Simulation summary

At the PBEsol ΔSCF on r²SCAN+rVV10 geometries level, a Hf atom (bonded to 4 Cl, and to O and F of the surface) of intact adsorbed HfCl4 on fluorinated monoclinic HfO2(001) surface with 7.6 bridging F atoms per nm² (coverage 0.95 per nm²) (remark: its lab check passed, but had no case like this; one of several forms of this termination; the surface is metastable, as it has a lower form; its calibration, in a metal, may not carry over; less sure for a transition metal in a compound) shows a Hf 4f7/2 core ionization energy (relative to the vacuum level of the surface with no adsorbate, calibrated using one experimental peak) of 22.60 eV.

According to HSE06 ΔSCF on r²SCAN+rVV10 geometries, a Hf atom (in H3HfO3; bonded to 3 O, and to 2 O of the surface) of the adsorbed product of the step O-HfCl(OH)2* + H2O → O-Hf(OH)3* + HCl (earlier: HfCl4 binds at O-H and loses Cl as HCl, then H2O replaces the grafted group's Cl with OH, releasing HCl (twice)) on α-cristobalite SiO2(101) with 4.9 single silanols per nm² (coverage 0.61 per nm²) (remark: its lab check passed, but had no case like this; its calibration, in a metal, may not carry over; the product may have lower forms; less sure for a transition metal in a compound) has a Hf 4f7/2 core ionization energy (relative to the vacuum level of the surface with no adsorbate, calibrated using one experimental peak) of 22.88 eV.